First-principles data

Crystal  System  Theory  Remark  Initial-state O 1s binding-energy shift (relative to its element's mean in the defect-free film) [eV]  Initial-state O 1s binding-energy shift (relative to the same atom without the defect) [eV]
low-density amorphous InGaZnO4 (5.24 g/cm³)  O atom (bonded to 1 In, 1 Ga and 1 Zn; 3.07 Å from the defect) at an O vacancy holding two H (charge 0; as two H on metals; the missing O was bonded to 2 In and 2 Zn; nearest metals In at 1.9 Å, In at 2.2 Å, Zn at 2.3 Å, Zn at 2.3 Å and Ga at 3.4 Å)  r2SCAN  not checked against measurements; a learned potential made the glass; with the core hole its sign may differ  -0.53  -0.02